Computed values

4H-silicon carbide, substitutional Re impurity at the Si site (Re_Si), 4H polytype, charge +1, spin 1, on the quasi-cubic site of Si, about C3v symmetry, nucleus: Re with 4 C at 1.97 to 1.99 Å, part of the defect and with the most spin
functional: PBEsol on HSE06 geometries
∫(ρ↑ − ρ↓) dV over the atom's Voronoi cell: 1.247 electrons

hafnium oxide (HfO2) (Pca2_1), Al-F pair (Al_Hf–F_O), charge +1, spin 1/2, on the O site with 3 Hf at a mean 2.10 Å, about C1 symmetry, nucleus: F with 2 Hf at 2.10 to 2.24 Å and 1 Al at 2.32 Å, part of the defect, 2.92 Å from the atom with the most spin
functional: HSE06
remark: a lower, rearranged state exists; the electron may be partly the host's own
∫(ρ↑ − ρ↓) dV over the atom's Voronoi cell: -0.002 electrons

ordered Hf0.5Zr0.5O2 (Pc), Mg-Y pair (Mg_Hf–Y_Hf), polar orthorhombic phase, Hf and Zr in alternate (001) planes, charge 0, spin 1/2, about C1 symmetry, nucleus: Y with 7 O at 2.14 to 3.00 Å, part of the defect, 4.48 Å from the atom with the most spin
functional: PBEsol on HSE06 geometries
remark: a lower, rearranged state exists
∫(ρ↑ − ρ↓) dV over the atom's Voronoi cell: 0.001 electrons

silicon (Si), Au-Li pair (Au_Si–Li_i), charge -1, spin 1/2, about C1 symmetry, nucleus: Si with 4 Si at 2.33 to 2.36 Å, 5.92 Å from the atom with the most spin
functional: r2SCAN on HSE06 geometries
∫(ρ↑ − ρ↓) dV over the atom's Voronoi cell: 0.028 electrons

monoclinic zirconia (P2_1/c), substitutional Ni impurity at the Zr site (Ni_Zr), charge -1, spin 1/2, about C1 symmetry, nucleus: Zr with 7 O at 2.05 to 2.30 Å, 3.8 Å from the atom with the most spin
functional: DD-PBE0 on HSE06 geometries
∫(ρ↑ − ρ↓) dV over the atom's Voronoi cell: -0.001 electrons

cassiterite (tin dioxide), substitutional Cr impurity at the Sn site (Cr_Sn), charge +1, spin 1/2, about D2h symmetry, nucleus: Sn with 6 O at 2.05 to 2.15 Å, 3.69 Å from the atom with the most spin, mean of 4 alike
functional: DD-PBE0 on HSE06 geometries
remark: the ground state is unsure
∫(ρ↑ − ρ↓) dV over the atom's Voronoi cell: 0.001 electrons

β-Si3N4 (P63/m), Ag on Si's site, charge 0, spin 3/2, about Cs symmetry, nucleus: Si with 4 N at 1.71 to 1.74 Å, 4.13 Å from the atom with the most spin, mean of 2 alike
functional: PBEsol on HSE06 geometries
∫(ρ↑ − ρ↓) dV over the atom's Voronoi cell: 0.010 electrons

cubic diamond (carbon), substitutional Co dopant (Co_C), charge -2, spin 3/2, about Td symmetry, nucleus: Co with 4 C at 1.78 Å, part of the defect and with the most spin
functional: DD-PBE0 on HSE06 geometries
∫(ρ↑ − ρ↓) dV over the atom's Voronoi cell: 1.914 electrons

corundum (alumina), substitutional Ru impurity at the Al site (Ru_Al), charge 0, spin 1/2, about C3 symmetry, nucleus: Ru with 6 O at 2.00 to 2.03 Å, part of the defect and with the most spin
functional: HSE06
∫(ρ↑ − ρ↓) dV over the atom's Voronoi cell: 0.834 electrons
integrated s spin density inside the atomic PAW sphere: 0.004 electrons
p-orbital spin population in the atom's PAW sphere: 0.005 electrons
d-orbital spin population in the atom's PAW sphere: 0.795 electrons
f-orbital spin population in the atom's PAW sphere: 0.001 electrons

zinc-blende SiGe (F-43m), Fe on Si's site, an ordered alloy, charge -2, spin 2, about Td symmetry, nucleus: Fe with 4 Ge at 2.43 Å, part of the defect and with the most spin
functional: DD-PBE0 on HSE06 geometries
∫(ρ↑ − ρ↓) dV over the atom's Voronoi cell: 3.637 electrons

gallium nitride (GaN), Mn-vacancy pair (Mn_Ga–v_N), charge +2, spin 3/2, about Cs symmetry, nucleus: Mn with 3 N at 1.90 to 1.91 Å, part of the defect and with the most spin
functional: r2SCAN on HSE06 geometries
remark: may be spin-contaminated
∫(ρ↑ − ρ↓) dV over the atom's Voronoi cell: 3.561 electrons

rutile TiO2 (P42/mnm), Tc on Ti's site, charge +1, spin 1, about C2 symmetry, nucleus: Tc with 6 O at 1.85 to 2.04 Å, part of the defect and with the most spin
functional: HSE06
∫(ρ↑ − ρ↓) dV over the atom's Voronoi cell: 1.558 electrons
integrated s spin density inside the atomic PAW sphere: 0.007 electrons
p-orbital spin population in the atom's PAW sphere: 0.005 electrons
d-orbital spin population in the atom's PAW sphere: 1.514 electrons
f-orbital spin population in the atom's PAW sphere: 0.002 electrons